Compound & Symmetry & System & Method & Result \\
\hline
AuYSi & P6₃/mmc, #194 & Ga substitutional on Si (GaSi), 1/8 substitution & HSE06 & mean density of states in a window of roughly ±0.4 eV centred on EF 0.298 states/eV per atom \\
Ti2VMo2 & R-3m & - & PBEsol & lowest optical phonon frequency at Γ (imaginary shown as negative) 180.2 cm^-1 \\